DFT results

Compound, Symmetry, Functional, Remark, Result
ordered Mg₀.₇₅Zn₀.₂₅O, "Pmn2₁, no. 31", HSE06, -, computed smallest valence-to-conduction band separation at the same k-point 4.51 eV; density ρ 3.55 g cm⁻³; energy relative to competing phases 65 meV per atom
NdNiCl, "P-3m1, no. 164", HSE06, 4f levels left out, computed smallest valence-to-conduction band separation at the same k-point 0.56 eV
ordered Mg₀.₇₅Cd₀.₂₅S, "P-43m, no. 215", HSE06, -, computed smallest valence-to-conduction band separation at the same k-point 3.77 eV; density ρ 2.79 g cm⁻³; energy relative to competing phases 17 meV per atom
Rb₂Li₂SiO₄, "P-1, no. 2", HSE06, -, computed smallest valence-to-conduction band separation at the same k-point 5.82 eV; computed energy gap including spin-orbit interaction 5.73 eV